Formula, Symmetry, Method, Result
KGd2AgSe4, Cmcm, r2SCAN+rVV10, shortest Ag–Se bond length 2.59 Å; shortest Gd–Se bond length 2.89 Å; shortest K–Se bond length 3.17 Å
WCoPt, Imm2, r2SCAN, shortest W–Co bond length 2.62 Å; shortest W–Pt bond length 2.65 Å
BaO4Pd3, "Pm-3n, cubic", r2SCAN, shortest Pd–O bond length 2.11 Å; shortest Ba–O bond length 2.59 Å
BaBr8Ca2Cd, "P2/m, monoclinic", r2SCAN+rVV10, shortest Cd–Br bond length 2.76 Å; shortest Ca–Br bond length 2.89 Å; shortest Ba–Br bond length 3.16 Å
MgO12Sr4Ti3, "Im-3m, cubic", r2SCAN, shortest Ti–O bond length 1.90 Å; shortest Mg–O bond length 2.03 Å; shortest Sr–O bond length 2.78 Å
NbPd2Ta, "P4/mmm, tetragonal", r2SCAN, shortest Pd–Pd distance 2.80 Å; shortest Ta–Nb bond length 2.80 Å
HfMn4Zr, "P63mc, hexagonal", r2SCAN, shortest Mn–Mn distance 2.53 Å; shortest Hf–Mn bond length 3.00 Å; shortest Zr–Mn bond length 3.01 Å
CuLaSeTe, "P21/c, monoclinic", r2SCAN+rVV10, shortest Cu–Se bond length 2.44 Å; shortest Cu–Te bond length 2.64 Å; shortest La–Se bond length 2.98 Å
Ga4IrNi2Sr, "R-3m, rhombohedral", r2SCAN, shortest Ni–Ga bond length 2.44 Å; shortest Ir–Ga bond length 2.57 Å; shortest Sr–Ga bond length 3.20 Å
NiPt(NH3)4(C2O4)2·4H2O, "I222, orthorhombic", r2SCAN+U+rVV10, shortest H–O bond length 0.98 Å; shortest N–H bond length 1.02 Å; shortest C–O bond length 1.24 Å; shortest Ni–O bond length 2.00 Å; shortest N–Pt bond length 2.05 Å
Cr5FrS8, "C2/m, monoclinic", r2SCAN, shortest Cr–S bond length 2.36 Å; shortest Fr–S bond length 3.52 Å
MoNb3Se8, "Pm, monoclinic", r2SCAN+rVV10, shortest Mo–Se bond length 2.54 Å; shortest Nb–Se bond length 2.59 Å
BiInMnO6, "P-31c, trigonal", r2SCAN+U, shortest Mn–O bond length 1.90 Å; shortest Bi–O bond length 2.10 Å; shortest In–O bond length 2.20 Å
Zr3MnCo7Ir, R3m, r2SCAN, shortest Co–Co distance 2.41 Å; shortest Co–Ir bond length 2.51 Å; shortest Zr–Co bond length 2.79 Å; shortest Zr–Ir bond length 2.84 Å; shortest Mn–Ir bond length 2.85 Å
CrNa3O8Sc3, "R-3m, rhombohedral", r2SCAN+U, shortest Cr–O bond length 1.95 Å; shortest Sc–O bond length 2.09 Å; shortest Na–O bond length 2.40 Å
SbTi3, "Cmcm, orthorhombic", r2SCAN, shortest Ti–Ti distance 2.73 Å; shortest Ti–Sb bond length 2.82 Å
C14H12AgN3O5, "P-1, triclinic", r2SCAN+rVV10, shortest C–H bond length 1.08 Å; shortest O–N bond length 1.24 Å; shortest C–N bond length 1.32 Å; shortest C–O bond length 1.34 Å; shortest C–C distance 1.36 Å; shortest Ag–O bond length 2.19 Å
BaF4Sr, "R-3m, rhombohedral", r2SCAN, shortest Sr–F bond length 2.49 Å; shortest Ba–F bond length 2.64 Å
LaRh6Sn3Si, P-6m2, r2SCAN, shortest Rh–Si bond length 2.42 Å; shortest Rh–Sn bond length 2.64 Å; shortest La–Sn bond length 3.23 Å
CuAg3In, P-1, r2SCAN, shortest Cu–Ag bond length 2.69 Å; shortest Cu–In bond length 2.70 Å
Rh5Zn, "P4/mmm, tetragonal", r2SCAN, shortest Rh–Zn bond length 2.65 Å; shortest Rh–Rh distance 2.67 Å
HgNiO2, R-3m, r2SCAN+U, shortest Hg–O bond length 1.99 Å; shortest Ni–O bond length 2.08 Å
Ba5AlIr2O11, Pnma, r2SCAN, shortest Al–O bond length 1.73 Å; shortest Ir–O bond length 1.92 Å; shortest Ba–O bond length 2.53 Å
Cl3KRa, "R-3, rhombohedral", r2SCAN+rVV10, shortest K–Cl bond length 3.10 Å; shortest Ra–Cl bond length 3.12 Å